Simulation summary

orthorhombic Ca1 Mg2 Te3 [Cmcm]
functional: optB88-vdW
remark: doubtful: it includes the strain energy of another functional's geometry
energy of mixing from MgTe and CaTe in the P63mc structure: 63.99 meV/atom

trigonal Ca5 Mg1 Te6 [P31m]
functional: PET-OMAD-S (machine-learned potential)
remark: doubtful: the cell and its end members may not have kept one structure
energy of mixing from MgTe and CaTe in the P63mc structure: 19.81 meV/atom